First-principles data

- Mo(CH2CHCH2)4 + SiH4 → Mo(CH2CHCH2)3(SiH3) + CH3CHCH2 silylation transition state in the gas phase, S = 0 pathway: ωB97X-D3(BJ) breaking molybdenum–carbon bond distance 2.41 Å, MBO of the breaking Mo–C bond 0.78, breaking hydrogen–silicon bond distance 1.79 Å, MBO of the breaking H–Si bond 0.29, distance between the Mo and Si atoms of the bond being made 2.59 Å, Mayer bond order of the incipient Mo···Si bond 0.66